Simulation summary

Heusler HfCo2Ga, neutral cobalt on the gallium site, 32 atoms per supercell
functional: OFR2
density of states within about 0.4 eV of the Fermi energy: 0.505 states/eV per atom
spin polarization P close to the Fermi level: 38.16 %
net spin magnetic moment per cell: 11.07 μB
largest atomic spin magnetic moment: 1.789 μB

rock-salt scandium monoselenide [Fm-3m], lithium replacing scandium, 1/16 substitution
functional: AM05
density of states within about 0.4 eV of the Fermi energy: 0.579 states/eV per atom

Ti4Co7Ge6 [Im-3m], antimony replacing germanium, 8.33% Sb substitution
functional: DFT-r2SCAN
a: 7.634 Å
mean distance between the dopant and its 5 nearest neighbours: 2.477 Å
lattice volume change on a per-atom basis: 1.726 %

wurtzite zinc sulfide [P6_3mc], niobium replacing zinc, 1/18 substitution
functional: PBEsol+DMFT
maximum PM-phase persistent d-shell moment: 2.593 μB
largest instantaneous d-shell magnetic moment: 2.797 μB

Mg3Cd5Se8 [Pm], neutral selenium monovacancy (site 2 of 6), 32-atom cell, chemical potentials of the pure elements
functional: PET-OMat-S (machine-learned potential)
formation energy E_f: 2.80 eV

SrFeRhAs2 [I-4m2]
functional: DFT (LDA)
density of states within about 0.2 eV of the Fermi energy: 0.490 states/eV per atom

Nb3Si2 [P4/mbm], scandium replacing niobium (6-fold site), 1/18 substitution
functional: MVS
density of states within about 0.4 eV of the Fermi energy: 0.496 states/eV per atom

stannite-type Cu2CdSnTe4, selenium replacing tellurium, 1/16 substitution
functional: DFT-r2SCAN
a: 6.234 Å
lattice parameter c: 12.30 Å
mean distance between the dopant and its 4 nearest neighbours: 2.560 Å
lattice volume change on a per-atom basis: -1.226 %

PbPo [Fm-3m], neutral Po-on-Pb antisite, 32-atom cell
functional: BEEF-vdW
remark: doubtful
net spin magnetic moment per cell: 0.246 μB
largest atomic spin magnetic moment: 0.055 μB

Zr4S2Se5Te [P3m1], arsenic replacing sulfur (site 1 of 2), 1/6 substitution
functional: DFT (LDA)
density of states within about 0.4 eV of the Fermi energy: 0.253 states/eV per atom

SbAt3 [R-3], two-dimensional crystal, thickness 1 layer
functional: HSE03
electron effective mass m*: 0.24 m_0

La4BiAs2Te [P2/m], neutral Bi vacancy, 32-atom cell
functional: r2SCAN+D3(BJ)-ATM
density of states within about 0.4 eV of the Fermi energy: 0.441 states/eV per atom

HfZr2Cu [P4/mmm], (1 1 0)-oriented surface, film thickness 4.4 Å
functional: mBEEF
remark: doubtful: it includes the strain energy of another functional's geometry
surface formation energy: 1.52 J/m2

Ag2Al [P4/nmm], indium replacing silver (next to 12 Ag), 1/16 substitution
functional: DFT-r2SCAN
a: 2.868 Å
lattice parameter c: 12.39 Å
mean distance between the dopant and its 12 nearest neighbours: 2.941 Å
lattice volume change on a per-atom basis: 1.003 %

Au3Ag2In [P-6m2]
functional: DFT-PBEsol
calculated band gap: 0.00 eV

ZrAgAl [P-6m2], (11-20)-oriented surface, film thickness 11.2 Å
functional: SevenNet-0 (machine-learned potential)
surface formation energy: 1.34 J/m2

Ti2Fe3Sb2 [R3m], (11-20) surface, 4.2 Å film
functional: DFT-PBEsol
E_vac − E_CBM: 4.04 eV

Ir5Co4 [I4/mmm], neutral nitrogen interstitial, 27 atoms per supercell
functional: DFT-HSE06
remark: not the ground state
net spin magnetic moment per cell: 28.56 μB
largest atomic spin magnetic moment: 2.180 μB

Ca4Sb2S [I-42d], neutral sulfur monovacancy, 28 atoms per supercell
functional: DFT-r2SCAN
average outward relaxation of the first-neighbor shell around the defect: 0.091 Å
largest displacement magnitude among host-lattice atoms: 0.099 Å

Mg6InSn [P4/mmm], thallium replacing indium, 1/8 substitution
functional: DFT-r2SCAN
remark: doubtful
density of states within about 0.4 eV of the Fermi energy: 0.423 states/eV per atom

Au5In2Sb2 [P-3m1]
functional: DFT-PBEsol
remark: without LO-TO splitting
top zone-centre optical mode: 137 cm⁻¹

Pb2Sn4S3Se3 [P-3m1], (10-10)-oriented surface, film thickness 10.8 Å
functional: r2SCAN+rVV10
E_vac − E_CBM: 4.23 eV

CsKNa2Te2 [P4mm], arsenic replacing tellurium (site 2 of 2), 1/8 substitution
functional: PBEsol+SOC
net spin magnetic moment per cell: 0.980 μB
largest atomic spin magnetic moment: 0.295 μB
maximum on-site orbital magnetic moment (absolute value): 0.147 μB

TiCuAl4 [I4/mmm], iron replacing copper, 1/4 substitution
functional: optB86b-vdW+SOC
density of states within about 0.4 eV of the Fermi energy: 0.826 states/eV per atom
net spin magnetic moment per cell: 0.555 μB
largest atomic spin magnetic moment: 0.601 μB
maximum on-site orbital magnetic moment (absolute value): 0.065 μB

Sc6BSe5 [C2/m], neutral selenium monovacancy (site 1 of 3), 36 atoms per supercell
functional: DFT-HSE06
density of states within about 0.4 eV of the Fermi energy: 0.370 states/eV per atom

LiAgMoO4 [I-4]
functional: DFT-r2SCAN
volume: 15.7 Å^3/atom

SrPdP [P-6m2], (11-20)-oriented surface, film thickness 8.2 Å
functional: DFT-PBEsol
density of states within about 0.2 eV of the Fermi energy: 0.701 states/eV per atom

Ba2CaTaO6 [C2/m], potassium replacing calcium, 1/4 substitution
functional: optB88-vdW
density of states within about 0.4 eV of the Fermi energy: 0.902 states/eV per atom

Ta9ZnPd26 [I4/mmm]
functional: r2SCAN+SOC
density of states within about 0.4 eV of the Fermi energy: 0.372 states/eV per atom

MgZr [P4/nmm], (0 0 1)-oriented surface, film thickness 9.5 Å
functional: vdW-DF3-opt1
remark: doubtful: it includes the strain energy of another functional's geometry
surface formation energy: 0.93 J/m2

VW2CN2 [P-6m2], (11-20)-oriented surface, film thickness 7.1 Å
functional: DFT-PBEsol
density of states within about 0.2 eV of the Fermi energy: 0.518 states/eV per atom

ScGeBiTe4 [R3m], two-dimensional crystal, thickness 1 layer
functional: DFT (LDA)
heat of formation: -0.47 eV/atom